wurtzite AlN with 33.3% Sb on the cation sublattice, σ = 0, monodomain, single SQS configuration, Al$_{32}$Sb$_{16}$N$_{48}$; HSE06 hybrid DFT (remark: not checked against measurements; functionals disagree widely); piezoelectric stress coefficient e$_{33}$ 0.64 C m⁻²
aqueous cleavage of the Hf-N bond of Hf(NH2)3-NHHf(NH2)3 (a cluster model of a nitrogen-rich nitride of Hf) by H3PO4, explicit solvation by 3 extra H2O, etchant conc. 1 M, alternate mechanism to the lowest found, via initial addition of the new ligand to the metal; ωB97M-V/SMD//B3LYP-D4 (remark: this method missed its lab check; the metal has fewer neighbors than in many solids, so may react far more easily than its film; the metal may hold too few waters; ωB97M-V's barriers on metals are below measured ones; forms with a further bridge, which can be much lower, were left out); Δ‡G at 25 °C (greatest increase from the reactants or any preceding local minimum) 87.7 kJ mol⁻¹
pristine copper (111) substrate, Si atom (in SiH3; bonded to 3 H, and to 3 Cu of the surface; one of 2 alike) of reacted Si2H6 (split into 2 × SiH3 (on Cu)), areal coverage of 1.14 per square nanometer; PBEsol ΔSCF on r2SCAN+rVV10 geometries (remark: its lab check passed, but had no case like this; other products may be lower); Si 2p3/2 XPS peak position on a Fermi-referenced binding-energy scale calibrated with one measured line 99.65 eV
CoSi$_{2}$, [11$\bar{2}$]-oriented open step edge on the (111) face, C1 (fluorite) structure, non-reconstructed stepped (375) surface, whole Si-Co-Si sandwich outermost, one-layer steps between 9.4 Å terraces, energetically most favourable edge in PBEsol halfway between the chemical potential limits, edge coordination down to 5 at Si, surplus of 1 Si per step period over crystal and terraces; r2SCAN+rVV10 on rescaled PBEsol geometries (remark: this method missed its lab check); step-edge formation energy per repeat (Δμ at the centre of the window between the elemental limits) 1365 meV; step energy per unit length at chemical potentials midway between the pure-element limits 209.9 meV/Å; ledge energy per edge period in equilibrium with a pure cobalt reservoir 1689 meV; ledge energy per edge period in equilibrium with a pure silicon reservoir 1040 meV